Computed values

We ran rev-vdW-DF2//r2SCAN+rVV10 on a neutral As atom on P's site in H:GaP(001)-2×2 (one H adsorbed on each dimer, 1.18 nm² slab cell) (remark: r2SCAN+rVV10 missed its lab check) and found that its segregation energy from the ninth atomic layer to the top atomic layer (a covered site) (negative if favourable) is 0.10 eV, its segregation energy from the ninth atomic layer to the top atomic layer (a threefold site next to one anion) (negative if favourable) is -0.31 eV, its segregation energy from the ninth atomic layer to the third atomic layer (negative if favourable) is -0.16 eV, its segregation energy from the ninth atomic layer to the fifth atomic layer (negative if favourable) is -0.02 eV and its segregation energy from the ninth atomic layer to the seventh atomic layer (negative if favourable) is -0.03 eV.